Calculated properties

| compound | symmetry | theory | volume [Å³/atom] |
|---|---|---|---|
| PbSnCO | No. 156 | DFT-LDA | 18.7 |